{"compound": "TaAl3", "space_group": "I4/mmm", "system": "D0₂₂ structure, uniaxial compression along [100], other stresses relaxed", "method": "r²SCAN", "d(Ta–Al) of the most stretched bond at compressive strain εc = 14% [Å]": 3.045}